Relaxed structures from a DFT study of these cases:
- Mo(CO)6 adsorbed on a full inhibitor layer of 2,2,6,6-tetramethyl-3,5-heptanedione (enol) (bound by Hthd → C11H19O2* + ½ H2; 1.7 per nm²) on bare TiN(100)
- the reaction Mo(CO)6 → Mo(CO)5* + CO* at a full inhibitor layer of 2,2,6,6-tetramethyl-3,5-heptanedione (enol) (bound by Hthd → C11H19O2* + ½ H2; 1.7 per nm²) on bare TiN(100)
- the reaction [C11H19O2]* + Mo(CO)6 → [C11H19O2]Mo(CO)5* + CO at a full inhibitor layer of 2,2,6,6-tetramethyl-3,5-heptanedione (enol) (bound by Hthd → C11H19O2* + ½ H2; 1.7 per nm²) on bare TiN(100)
- Mo(CO)6 adsorbed on a full inhibitor layer of 2,2,6,6-tetramethyl-3,5-heptanedione (enol) (bound by Hthd → C11H19O2* + ½ H2; 1.7 per nm²), less one molecule per cell, on bare TiN(100)
- the reaction [C11H19O2]* + Mo(CO)6 → [C11H19O2]Mo(CO)5* + CO at a full inhibitor layer of 2,2,6,6-tetramethyl-3,5-heptanedione (enol) (bound by Hthd → C11H19O2* + ½ H2; 1.7 per nm²), less one molecule per cell, on bare TiN(100)

They can include metastable forms and reference structures, such as a clean host or a free molecule. Learned potentials proposed many of the starting structures, and made any amorphous part.

A slab (C39H57MoN80O12Ti80), relaxed in r2SCAN+rVV10 with the first 80 atoms held:
269
Lattice="13.3585 0 0 0 13.3585 0 0 0 30" pbc="T T F"
N 0 0 6
N 6.679 0 6
Ti 4.676 0.668 6
Ti 11.355 0.668 6
N 2.672 1.336 6
N 9.351 1.336 6
Ti 0.668 2.004 6
Ti 7.347 2.004 6
N 5.343 2.672 6
N 12.023 2.672 6
Ti 3.34 3.34 6
Ti 10.019 3.34 6
N 1.336 4.008 6
N 8.015 4.008 6
Ti 6.011 4.676 6
Ti 12.691 4.676 6
N 4.008 5.343 6
N 10.687 5.343 6
Ti 2.004 6.011 6
Ti 8.683 6.011 6
N 0 6.679 6
N 6.679 6.679 6
Ti 4.676 7.347 6
Ti 11.355 7.347 6
N 2.672 8.015 6
N 9.351 8.015 6
Ti 0.668 8.683 6
Ti 7.347 8.683 6
N 5.343 9.351 6
N 12.023 9.351 6
Ti 3.34 10.019 6
Ti 10.019 10.019 6
N 1.336 10.687 6
N 8.015 10.687 6
Ti 6.011 11.355 6
Ti 12.691 11.355 6
N 4.008 12.023 6
N 10.687 12.023 6
Ti 2.004 12.691 6
Ti 8.683 12.691 6
Ti 0 0 8.112
Ti 6.679 0 8.112
N 4.676 0.668 8.112
N 11.355 0.668 8.112
Ti 2.672 1.336 8.112
Ti 9.351 1.336 8.112
N 0.668 2.004 8.112
N 7.347 2.004 8.112
Ti 5.343 2.672 8.112
Ti 12.023 2.672 8.112
N 3.34 3.34 8.112
N 10.019 3.34 8.112
Ti 1.336 4.008 8.112
Ti 8.015 4.008 8.112
N 6.011 4.676 8.112
N 12.691 4.676 8.112
Ti 4.008 5.343 8.112
Ti 10.687 5.343 8.112
N 2.004 6.011 8.112
N 8.683 6.011 8.112
Ti 0 6.679 8.112
Ti 6.679 6.679 8.112
N 4.676 7.347 8.112
N 11.355 7.347 8.112
Ti 2.672 8.015 8.112
Ti 9.351 8.015 8.112
N 0.668 8.683 8.112
N 7.347 8.683 8.112
Ti 5.343 9.351 8.112
Ti 12.023 9.351 8.112
N 3.34 10.019 8.112
N 10.019 10.019 8.112
Ti 1.336 10.687 8.112
Ti 8.015 10.687 8.112
N 6.011 11.355 8.112
N 12.691 11.355 8.112
Ti 4.008 12.023 8.112
Ti 10.687 12.023 8.112
N 2.004 12.691 8.112
N 8.683 12.691 8.112
Ti 4.713 0.68 10.222
Ti 11.378 0.686 10.221
N 2.674 1.339 10.235
N 9.347 1.336 10.244
Ti 0.639 2.001 10.223
Ti 7.325 2.016 10.237
Ti 3.356 3.33 10.233
Ti 10.016 3.329 10.235
N 1.338 4.005 10.247
Ti 6.019 4.658 10.238
Ti 12.689 4.671 10.245
N 10.683 5.345 10.246
Ti 1.98 6.021 10.223
Ti 8.67 6.025 10.24
Ti 4.701 7.356 10.25
Ti 11.379 7.356 10.226
N 2.67 8.01 10.244
N 9.353 8.015 10.243
Ti 0.641 8.668 10.218
Ti 7.331 8.685 10.241
N 5.347 9.35 10.228
Ti 3.363 9.999 10.233
Ti 10.034 9.996 10.218
N 1.341 10.681 10.232
N 8.022 10.687 10.242
Ti 6.013 11.34 10.228
Ti 12.688 11.357 10.213
N 4.008 12.024 10.233
N 10.679 12.026 10.239
Ti 1.99 12.706 10.199
Ti 8.661 12.707 10.231
N -0.001 13.357 10.245
N 5.341 2.675 10.275
N 12.017 2.678 10.271
N 8.017 4.011 10.256
N 4.006 5.345 10.252
N 6.681 6.676 10.27
N 13.356 6.672 10.273
N 12.024 9.356 10.257
N 6.681 13.357 10.259
Ti 2.675 1.338 12.223
Ti 9.342 1.335 12.246
Ti 1.323 4.016 12.241
Ti 4.017 5.333 12.249
Ti 10.687 5.335 12.231
Ti 2.662 8.006 12.232
Ti 1.343 10.691 12.212
Ti 8.004 10.693 12.24
Ti 4.017 12.015 12.206
Ti 10.691 12.018 12.227
N 11.335 0.646 12.305
N 4.652 0.65 12.314
N 0.687 2.014 12.314
N 7.359 2.011 12.329
N 10.012 3.348 12.34
Ti 7.991 4.02 12.325
N 5.996 4.685 12.338
N 8.7 6.018 12.338
Ti 6.691 6.707 12.325
N 11.354 7.341 12.3
Ti 9.369 8.036 12.307
N 0.69 8.694 12.316
N 3.311 10.03 12.345
N 10.014 10.042 12.313
N 6.007 11.35 12.325
N 12.697 11.357 12.305
N 2.024 12.675 12.286
Ti 12.021 2.642 12.445
N 3.321 3.34 12.363
N 12.686 4.671 12.364
N 2.011 6.004 12.362
N 4.663 7.317 12.365
N 7.364 8.692 12.354
Ti 5.323 9.326 12.351
Ti 12.043 9.366 12.409
N 8.698 12.684 12.356
Ti 0.005 13.348 12.371
Ti 6.678 13.357 12.414
Ti 5.338 2.652 12.458
Ti 13.348 6.695 12.461
O 0.1 0.024 14.291
H 2.686 0.257 14.291
O 6.62 0.011 14.36
H 9.367 2.182 14.42
O 11.969 2.363 14.395
O 5.332 2.528 14.438
O 13.29 6.814 14.419
O 9.554 8.142 14.435
O 12.088 9.425 14.355
O 7.798 4.322 14.496
C 4.721 9.113 14.457
H 6.651 10.835 14.692
H 10.206 11.081 14.819
H 1.305 4.798 15.018
H 1.013 11.256 15.042
H 8.251 11.538 14.991
H 11.766 11.919 14.985
H 3.492 4.149 15.129
C 7.504 5.307 15.093
C 8.742 7.629 15.138
H 2.755 11.525 15.079
H 9.54 0.585 15.231
H 10.445 4.196 15.19
H 5.063 4.967 15.154
C 2.655 0.611 15.324
H 2.416 1.676 15.34
O 3.985 9.019 15.329
C 9.391 1.657 15.382
C 0.302 0.304 15.514
H 13.033 4.293 15.467
C 7.363 11.117 15.469
C 10.933 11.477 15.534
C 6.416 0.042 15.611
C 11.808 1.913 15.576
C 12.034 9.247 15.608
C 5.367 2.301 15.687
C 13.14 7.005 15.669
C 1.836 11.633 15.659
H 3.643 0.463 15.756
H 8.415 1.814 15.844
C 4.289 4.522 15.779
C 0.618 4.667 15.861
H 7.64 10.215 16.005
H 2.405 6.764 16.07
H 10.457 12.26 16.124
C 1.607 13.114 16.069
C 12.766 1.107 16.219
C 10.499 2.296 16.243
C 10.324 3.811 16.205
C 12.52 8.111 16.248
H 4.672 11.473 16.174
C 5.882 1.142 16.27
Mo 7.352 6.927 16.271
H 3.876 5.295 16.413
C 6.734 12.141 16.409
H 1.038 3.915 16.531
C 11.407 10.358 16.457
H 1.933 10.977 16.525
C 4.819 3.374 16.629
H 9.327 4.073 16.55
C 0.434 5.991 16.602
H 9.45 9.436 16.594
H 11.045 4.296 16.859
H 2.757 2.711 16.966
C 1.795 6.599 16.961
H 13.266 11.357 16.963
C 5.412 11.59 16.966
H 6.885 3.981 17.08
C 5.486 7.041 17.14
H 8.64 12.82 17.212
H 5.798 1.068 17.344
H 12.76 1.056 17.298
H 12.445 8.1 17.324
C 10.23 9.797 17.254
H 5.573 10.615 17.427
C 3.674 2.875 17.525
H 1.674 7.558 17.467
C 12.414 10.918 17.465
C 5.953 3.764 17.595
H 2.335 5.932 17.635
C 7.379 8.468 17.601
C 7.677 12.46 17.574
C 1.756 13.303 17.576
C 10.382 1.809 17.684
C 8.428 6.133 17.692
O 4.528 7.341 17.712
H 4.998 12.26 17.722
H 10.501 0.727 17.763
H 11.934 5.715 17.751
H 1.635 0.989 17.862
C 13.009 5.785 17.908
H 10.529 8.971 17.901
H 9.812 10.583 17.883
H 2.752 12.982 17.887
H 3.932 1.953 18.048
H 9.397 2.072 18.076
H 11.929 11.699 18.058
H 1.027 12.711 18.13
H 5.673 4.651 18.163
H 12.773 10.148 18.151
H 7.84 11.56 18.166
H 7.262 13.223 18.234
H 11.128 2.286 18.325
H 6.135 2.955 18.305
H 3.47 3.64 18.28
H 13.348 4.867 18.393
O 9.09 5.703 18.54
O 7.403 9.202 18.493
H 13.184 6.601 18.611

A slab (C39H57MoN80O12Ti80), relaxed in r2SCAN+rVV10 with the first 80 atoms held:
269
Lattice="13.3585 0 0 0 13.3585 0 0 0 30" pbc="T T F"
N 0 0 6
N 6.679 0 6
Ti 4.676 0.668 6
Ti 11.355 0.668 6
N 2.672 1.336 6
N 9.351 1.336 6
Ti 0.668 2.004 6
Ti 7.347 2.004 6
N 5.343 2.672 6
N 12.023 2.672 6
Ti 3.34 3.34 6
Ti 10.019 3.34 6
N 1.336 4.008 6
N 8.015 4.008 6
Ti 6.011 4.676 6
Ti 12.691 4.676 6
N 4.008 5.343 6
N 10.687 5.343 6
Ti 2.004 6.011 6
Ti 8.683 6.011 6
N 0 6.679 6
N 6.679 6.679 6
Ti 4.676 7.347 6
Ti 11.355 7.347 6
N 2.672 8.015 6
N 9.351 8.015 6
Ti 0.668 8.683 6
Ti 7.347 8.683 6
N 5.343 9.351 6
N 12.023 9.351 6
Ti 3.34 10.019 6
Ti 10.019 10.019 6
N 1.336 10.687 6
N 8.015 10.687 6
Ti 6.011 11.355 6
Ti 12.691 11.355 6
N 4.008 12.023 6
N 10.687 12.023 6
Ti 2.004 12.691 6
Ti 8.683 12.691 6
Ti 0 0 8.112
Ti 6.679 0 8.112
N 4.676 0.668 8.112
N 11.355 0.668 8.112
Ti 2.672 1.336 8.112
Ti 9.351 1.336 8.112
N 0.668 2.004 8.112
N 7.347 2.004 8.112
Ti 5.343 2.672 8.112
Ti 12.023 2.672 8.112
N 3.34 3.34 8.112
N 10.019 3.34 8.112
Ti 1.336 4.008 8.112
Ti 8.015 4.008 8.112
N 6.011 4.676 8.112
N 12.691 4.676 8.112
Ti 4.008 5.343 8.112
Ti 10.687 5.343 8.112
N 2.004 6.011 8.112
N 8.683 6.011 8.112
Ti 0 6.679 8.112
Ti 6.679 6.679 8.112
N 4.676 7.347 8.112
N 11.355 7.347 8.112
Ti 2.672 8.015 8.112
Ti 9.351 8.015 8.112
N 0.668 8.683 8.112
N 7.347 8.683 8.112
Ti 5.343 9.351 8.112
Ti 12.023 9.351 8.112
N 3.34 10.019 8.112
N 10.019 10.019 8.112
Ti 1.336 10.687 8.112
Ti 8.015 10.687 8.112
N 6.011 11.355 8.112
N 12.691 11.355 8.112
Ti 4.008 12.023 8.112
Ti 10.687 12.023 8.112
N 2.004 12.691 8.112
N 8.683 12.691 8.112
Ti 4.705 0.675 10.225
Ti 11.382 0.676 10.223
N 2.673 1.339 10.233
N 9.35 1.332 10.238
Ti 0.64 1.998 10.222
Ti 7.316 1.994 10.223
Ti 3.36 3.324 10.231
Ti 10.034 3.325 10.21
N 1.339 4.006 10.24
N 8.019 4.009 10.239
Ti 6.007 4.669 10.224
Ti 12.69 4.68 10.233
N 4.003 5.345 10.244
N 10.681 5.347 10.242
Ti 1.984 6.023 10.22
Ti 8.674 6.045 10.24
Ti 11.374 7.356 10.228
N 2.67 8.013 10.246
Ti 0.635 8.67 10.219
N 5.347 9.353 10.219
Ti 3.365 10.002 10.242
Ti 10.031 9.988 10.235
N 1.339 10.684 10.237
Ti 6.012 11.348 10.237
Ti 12.687 11.362 10.222
N 4.006 12.025 10.244
N 10.68 12.022 10.245
Ti 1.992 12.709 10.211
Ti 8.666 12.699 10.232
N 5.342 2.673 10.266
N 12.022 2.677 10.259
N 6.681 6.677 10.253
N 13.357 6.675 10.271
Ti 4.707 7.357 10.252
N 9.35 8.018 10.26
Ti 7.325 8.683 10.26
N 12.021 9.357 10.259
N 8.02 10.683 10.251
N 0.003 13.357 10.258
N 6.681 13.352 10.263
Ti 2.675 1.349 12.233
Ti 9.341 1.329 12.23
Ti 1.325 4.021 12.227
Ti 8.01 4.015 12.215
Ti 4.012 5.331 12.237
Ti 10.686 5.337 12.228
Ti 2.657 8.004 12.231
Ti 1.337 10.691 12.215
Ti 8.01 10.7 12.249
Ti 4.007 12.022 12.224
Ti 10.697 12.016 12.238
N 11.339 0.647 12.312
N 4.654 0.657 12.32
N 0.685 2.024 12.302
N 7.37 2.013 12.32
N 10.004 3.347 12.311
N 6.013 4.671 12.331
N 12.686 4.675 12.347
Ti 6.688 6.674 12.334
N 11.347 7.336 12.304
Ti 9.359 8.024 12.342
N 0.688 8.692 12.32
Ti 5.321 9.343 12.34
N 10.009 10.039 12.342
N 6.009 11.358 12.337
N 12.699 11.362 12.325
N 2.022 12.685 12.317
Ti 0.017 0.005 12.396
Ti 5.356 2.661 12.435
Ti 12.021 2.659 12.408
N 3.325 3.347 12.359
N 2.011 6.006 12.358
N 8.697 5.992 12.363
N 4.653 7.314 12.354
N 7.358 8.693 12.362
Ti 12.031 9.353 12.408
N 3.304 10.03 12.363
N 8.698 12.687 12.363
Ti 6.672 13.357 12.428
Ti 13.346 6.686 12.456
O 11.954 2.484 14.327
O 12.067 9.332 14.344
O 6.594 0.027 14.388
O 0.166 0.14 14.372
H 9.254 2.337 14.425
O 5.427 2.576 14.406
O 13.291 6.772 14.419
C 4.837 9.166 14.438
H 3.07 1.173 14.461
O 6.716 6.635 14.471
O 9.467 8.075 14.547
H 11.759 11.852 14.706
H 1.752 2.352 14.81
H 10.475 4.337 14.794
H 5.148 4.92 14.793
H 2.246 12.185 14.841
H 1.45 4.863 14.936
H 6.75 10.802 14.87
H 8.291 11.676 14.957
H 10.21 11.053 15.091
C 2.457 1.643 15.244
H 9.56 0.839 15.348
C 9.361 1.911 15.429
O 4.306 8.982 15.433
C 0.342 0.608 15.536
C 11.771 2.128 15.539
H 3.562 4.475 15.453
C 7.034 7.016 15.545
C 11.107 11.507 15.513
C 6.393 0.087 15.64
H 13.274 4.243 15.557
C 9.012 8.082 15.639
C 12.13 9.229 15.604
C 7.494 11.221 15.551
C 5.463 2.399 15.663
C 4.588 4.744 15.711
C 13.217 6.985 15.672
C 0.859 4.706 15.845
C 2.513 12.588 15.822
H 3.583 12.806 15.826
H 8.406 2.044 15.939
H 3.162 2.197 15.854
C 10.349 4.16 15.866
H 2.525 6.894 15.877
H 0.449 11.196 15.891
C 1.762 0.538 16.088
H 7.279 4.264 16.066
H 7.917 10.4 16.136
H 10.822 12.379 16.104
C 12.692 1.329 16.211
C 10.492 2.662 16.165
H 9.364 4.517 16.163
C 5.821 1.192 16.274
H 4.567 5.672 16.283
C 12.594 8.087 16.26
H 11.088 4.756 16.401
C 11.836 10.498 16.403
C 5.247 3.64 16.535
H 1.404 4.015 16.491
H 4.925 11.255 16.527
C 6.866 12.252 16.481
C 0.644 6.03 16.572
H 2.327 11.836 16.586
C 2 6.714 16.819
C 13.208 11.054 16.787
C 6.662 4.065 16.945
H 8.789 13.12 17.041
Mo 7.754 7.828 17.188
C 5.683 11.615 17.221
H 12.696 1.347 17.29
H 1.872 7.67 17.327
H 12.606 8.125 17.338
H 13.089 12.02 17.283
H 5.766 1.156 17.353
H 2.63 6.079 17.445
H 10.025 9.883 17.399
H 7.144 3.291 17.545
H 6.615 4.981 17.531
H 0.38 10.377 17.459
C 7.904 12.704 17.519
C 1.846 0.874 17.575
H 3.399 3.176 17.618
C 10.405 2.402 17.664
C 11.013 10.254 17.661
H 1.467 1.874 17.794
C 4.442 3.42 17.819
H 12.298 5.446 17.83
H 6.041 10.755 17.796
H 2.889 0.83 17.894
H 10.463 1.335 17.89
C 13.333 5.774 17.928
H 5.212 12.317 17.913
H 9.459 2.783 18.052
C 8.651 6.35 18.072
C 5.968 7.556 18.123
H 8.213 11.845 18.117
H 7.499 0.098 18.198
H 1.283 0.154 18.173
H 11.205 2.916 18.202
H 10.894 11.194 18.206
H 11.474 9.535 18.34
H 4.458 4.347 18.396
H 4.863 2.638 18.452
H 0.531 4.996 18.457
O 9.195 5.469 18.595
H 13.344 6.66 18.564
O 4.917 7.351 18.553
C 8.271 9.072 18.753
O 8.492 9.727 19.675

A slab (C33H57N80O6Ti80), relaxed in r2SCAN+rVV10 with the first 80 atoms held:
256
Lattice="13.3585 0 0 0 13.3585 0 0 0 25" pbc="T T F"
N 0 0 6
N 6.679 0 6
Ti 4.676 0.668 6
Ti 11.355 0.668 6
N 2.672 1.336 6
N 9.351 1.336 6
Ti 0.668 2.004 6
Ti 7.347 2.004 6
N 5.343 2.672 6
N 12.023 2.672 6
Ti 3.34 3.34 6
Ti 10.019 3.34 6
N 1.336 4.008 6
N 8.015 4.008 6
Ti 6.011 4.676 6
Ti 12.691 4.676 6
N 4.008 5.343 6
N 10.687 5.343 6
Ti 2.004 6.011 6
Ti 8.683 6.011 6
N 0 6.679 6
N 6.679 6.679 6
Ti 4.676 7.347 6
Ti 11.355 7.347 6
N 2.672 8.015 6
N 9.351 8.015 6
Ti 0.668 8.683 6
Ti 7.347 8.683 6
N 5.343 9.351 6
N 12.023 9.351 6
Ti 3.34 10.019 6
Ti 10.019 10.019 6
N 1.336 10.687 6
N 8.015 10.687 6
Ti 6.011 11.355 6
Ti 12.691 11.355 6
N 4.008 12.023 6
N 10.687 12.023 6
Ti 2.004 12.691 6
Ti 8.683 12.691 6
Ti 0 0 8.112
Ti 6.679 0 8.112
N 4.676 0.668 8.112
N 11.355 0.668 8.112
Ti 2.672 1.336 8.112
Ti 9.351 1.336 8.112
N 0.668 2.004 8.112
N 7.347 2.004 8.112
Ti 5.343 2.672 8.112
Ti 12.023 2.672 8.112
N 3.34 3.34 8.112
N 10.019 3.34 8.112
Ti 1.336 4.008 8.112
Ti 8.015 4.008 8.112
N 6.011 4.676 8.112
N 12.691 4.676 8.112
Ti 4.008 5.343 8.112
Ti 10.687 5.343 8.112
N 2.004 6.011 8.112
N 8.683 6.011 8.112
Ti 0 6.679 8.112
Ti 6.679 6.679 8.112
N 4.676 7.347 8.112
N 11.355 7.347 8.112
Ti 2.672 8.015 8.112
Ti 9.351 8.015 8.112
N 0.668 8.683 8.112
N 7.347 8.683 8.112
Ti 5.343 9.351 8.112
Ti 12.023 9.351 8.112
N 3.34 10.019 8.112
N 10.019 10.019 8.112
Ti 1.336 10.687 8.112
Ti 8.015 10.687 8.112
N 6.011 11.355 8.112
N 12.691 11.355 8.112
Ti 4.008 12.023 8.112
Ti 10.687 12.023 8.112
N 2.004 12.691 8.112
N 8.683 12.691 8.112
Ti 4.706 0.676 10.23
Ti 11.384 0.674 10.226
N 2.673 1.34 10.243
N 9.35 1.331 10.244
Ti 0.639 1.998 10.225
Ti 7.317 1.995 10.23
Ti 3.361 3.333 10.236
Ti 10.038 3.323 10.215
N 1.338 4.005 10.245
N 8.02 4.001 10.238
Ti 6.005 4.657 10.214
Ti 12.687 4.676 10.237
N 4.001 5.342 10.238
N 10.686 5.346 10.241
Ti 1.983 6.023 10.22
Ti 8.684 6.016 10.223
N 6.681 6.676 10.236
Ti 4.68 7.338 10.219
Ti 11.382 7.358 10.225
N 2.667 8.015 10.241
N 9.356 8.016 10.241
Ti 0.641 8.672 10.225
Ti 7.342 8.693 10.219
N 5.342 9.354 10.236
Ti 3.339 10.014 10.223
Ti 10.04 10.008 10.22
N 1.336 10.685 10.24
N 8.022 10.688 10.239
Ti 6.018 11.373 10.215
Ti 12.694 11.355 10.237
N 4.003 12.028 10.238
N 10.684 12.026 10.245
Ti 1.986 12.707 10.215
Ti 8.662 12.697 10.236
N 6.681 0 10.267
N 5.342 2.671 10.266
N 12.022 2.675 10.262
N -0.001 6.675 10.265
N 12.024 9.356 10.264
N 0.001 13.355 10.262
Ti 2.681 1.343 12.23
Ti 9.342 1.329 12.23
Ti 1.329 4.018 12.235
Ti 8.012 4.019 12.217
Ti 4.017 5.338 12.231
Ti 10.686 5.341 12.229
Ti 6.683 6.688 12.224
Ti 2.677 8.015 12.227
Ti 9.346 8.015 12.227
Ti 5.34 9.343 12.225
Ti 1.336 10.689 12.228
Ti 8.005 10.693 12.23
Ti 4.012 12.011 12.217
Ti 10.694 12.013 12.236
N 4.654 0.659 12.333
N 11.335 0.652 12.319
N 0.688 2.02 12.318
N 7.369 2.012 12.333
N 10 3.347 12.332
N 6.021 4.694 12.337
N 12.688 4.676 12.347
N 11.332 7.336 12.325
N 0.691 8.694 12.324
N 9.999 10.021 12.349
N 6.003 11.337 12.34
N 12.694 11.354 12.347
N 2.023 12.682 12.33
Ti 0.003 0.008 12.411
Ti 6.671 0.005 12.427
Ti 5.351 2.667 12.423
Ti 12.02 2.664 12.413
N 3.325 3.35 12.374
N 2.023 6.01 12.35
N 8.681 6.013 12.393
Ti 13.355 6.689 12.421
N 4.679 7.346 12.389
N 7.344 8.684 12.389
Ti 12.025 9.342 12.418
N 3.341 10.018 12.394
N 8.698 12.681 12.374
O 6.58 0.012 14.416
O 0.064 0.137 14.365
O 11.961 2.544 14.368
O 5.445 2.665 14.409
O 0.008 6.766 14.392
O 12.014 9.264 14.383
H 2.757 0.327 14.606
H 9.289 2.354 14.651
H 1.705 4.96 14.773
H 5.711 5.127 14.831
H 10.32 11.097 14.756
H 1.622 11.61 14.823
H 10.375 4.442 14.857
H 6.254 10.916 14.882
H 4.017 4.755 15.171
H 7.964 11.254 15.175
H 0.222 4.26 15.439
H 11.838 11.769 15.375
C 0.212 0.462 15.583
C 11.838 2.228 15.591
C 4.988 4.962 15.632
C 0.02 6.979 15.64
C 12.014 9.072 15.634
C 6.398 0.15 15.662
C 2.625 0.626 15.651
H 2.462 1.707 15.69
C 9.429 2.071 15.699
C 5.644 2.545 15.654
C 1.16 4.754 15.699
H 2.701 7.032 15.674
H 9.339 9.033 15.662
C 7 11.077 15.662
C 10.894 11.305 15.666
H 9.586 0.99 15.752
C 10.511 4.324 15.935
C 1.55 11.731 15.907
H 3.554 0.407 16.177
C 12.71 1.348 16.244
H 8.507 2.303 16.231
H 11.402 4.884 16.223
H 4.902 5.875 16.222
C 6.029 1.352 16.279
C 10.628 2.837 16.291
H 1.754 4.066 16.302
C 12.698 8.029 16.268
H 7.08 10.171 16.265
H 0.684 11.163 16.252
H 10.333 12.019 16.27
C 1.436 13.218 16.263
H 7.515 4.428 16.418
H 9.653 4.772 16.439
H 2.441 11.294 16.362
C 5.437 3.803 16.519
C 0.919 6.055 16.469
C 11.121 10.01 16.452
H 4.508 11.685 16.518
C 6.601 12.26 16.543
C 2.242 6.821 16.644
C 9.793 9.256 16.632
H 8.619 12.824 17.147
H 3.455 3.188 17.193
C 6.766 4.197 17.178
H 2.943 6.225 17.231
H 2.072 7.769 17.16
H 9.952 8.316 17.164
H 9.091 9.867 17.204
C 5.286 11.908 17.249
H 12.721 1.354 17.322
H 12.705 8.036 17.347
H 6.036 1.358 17.361
C 4.398 3.535 17.616
C 7.677 12.523 17.604
C 1.445 0.042 17.779
C 10.644 2.656 17.806
H 7.155 3.401 17.815
H 6.623 5.09 17.794
H 12.723 5.285 17.801
C 11.683 10.346 17.837
H 12.673 10.802 17.773
C 0.358 5.731 17.858
H 5.426 11.021 17.875
H 4.937 12.723 17.885
H 1.458 1.099 18.055
H 10.64 1.599 18.083
H 9.753 3.116 18.237
H 4.206 4.454 18.177
H 7.853 11.614 18.188
H 0.575 12.933 18.246
H 2.342 12.936 18.195
H 4.744 2.78 18.325
H 11.52 3.126 18.259
H 11.016 11.058 18.332
H 7.376 13.309 18.299
H 1.021 5.016 18.353
H 0.301 6.614 18.495
H 11.753 9.466 18.478
